According to r2SCAN, sodium interstitial in amorphous Ti<sub>47</sub>N<sub>33</sub>O<sub>20</sub> (starting positions at the largest voids, after relaxation, mean over sites) (remark: this method missed its lab check; a learned potential made the glass; other atoms move most in some hops; single hops understate the barrier to diffusion) has a single-hop diffusion barrier, easiest hop of 1.15 eV and a dissolution energy at the saddle point of the lowest-barrier hop, relative to bulk Na of 1.61 eV.
According to r2SCAN+rVV10, the etch step (*Ge)GeH3 + *Ge-H → *Ge + *Ge + GeH4(g) (GeH4 leaving, with a neighbour's H; once the site has reacted with 2 H2) on Si0.5Ge0.5(100)-(2×1), with one H on each dimer atom (1.22 nm² cell) (remark: may include the relief of strain in an etched pit; one random arrangement of the alloy) has an outward surface dipole change per cell from before to after the step, with any gas-phase product removed of -0.02 e Å.
According to RPBE//r2SCAN+rVV10, the reaction HF(g) → HF(surface, split or whole) on fluorinated m-HfO<sub>2</sub>(001), with 7.6 bridging F per nm², after adsorbing 1.9 HF per nm² (in-plane supercell area: 1.05 nm2) (remark: not checked against measurements; the starting surface has a lower form) has a coverage-averaged reaction energy, 0 → this coverage of -1.06 eV and an incremental reaction energy, averaged from 0.9 per nm² up to this coverage of -1.13 eV.
According to rev-vdW-DF2, the reaction Pt(CH3)(Cp)* → Pt(CH3)* + (Cp)* on Pt(111) (remark: this method puts whole depositions too far uphill; an adsorbate's ring lies on the surface, and has nearly left its metal) has a surface reaction energy ΔE, each adsorbate in its own cell of -0.18 eV.
According to TASK on r2SCAN geometries, InGaZnO4 (R3m) with As on 11.1% of the Zn sites (1.4×10²¹ cm⁻³) (crystal with Ga and Zn in separate layers, periodic array of neutral dopants, at the undoped r2SCAN lattice, site symmetry 1, no spin-orbit coupling) (remark: not checked against measurements; another form is close in energy, and other methods may prefer it) has a Fermi level relative to the conduction band minimum of 1.083 eV.
According to DD-RSH-CAM, interstitial N in PbZrO3 (space group Pbam) (remark: this charge state isn't settled) has a d<sub>NN</sub>(N–O) at q = +5 of 1.34 Å, a d<sub>NN</sub>(N–O) at q = +3 of 1.23 Å, a d<sub>NN</sub>(N–O) at q = 0 of 1.34 Å, a d<sub>NN</sub>(N–O) at q = -1 of 1.44 Å and a d<sub>NN</sub>(N–Zr) at q = -3 of 2.12 Å.
According to r2SCAN ΔSCF on HSE06 geometries, an N atom (bonded to 4 Ga at 1.91 to 1.97 Å; 2.6 Å from the defect's centre; 1.6 Å into the GaN from the interface at the Ga face (0001) of GaN) at an N vacancy with added F (charge 0; 2.2 Å into the GaN from the interface at the Ga face (0001) of GaN) in a stack of fully strained Al<sub>0.25</sub>Ga<sub>0.75</sub>N on (0001) GaN (remark: atoms' shifts narrowly missed their lab check; one small model of the interface; the alloy is an ordered stand-in) has a N 1s core-level shift relative to the mean binding energy inside defect-free GaN of 0.05 eV.
At the r2SCAN level, a Si vacancy decorated with 2 H atoms near the interface of Si<sub>3</sub>N<sub>4</sub> on Si(001) (distance from interface 1 into the Si: 1.2 Å) (remark: one site in one model; includes a wider rearrangement of the stack; the carrier is trapped on other atoms nearby; not checked against measurements) shows an energy required to remove 2 H as free atoms, with the charge staying at -1 of 4.98 eV, an energy required to remove 2 H as free atoms, with the charge staying at -2 of 4.55 eV, an E<sub>bind</sub> (positive = bound) referenced to 2 H atoms in vacuum, E<sub>F</sub> = (E<sub>VBM</sub> + E<sub>CBM</sub>)/2 of Si of 6.35 eV and an energy to remove 2 H atoms to the free-atom limit, Fermi level at the bottom of the Si conduction band of 5.97 eV.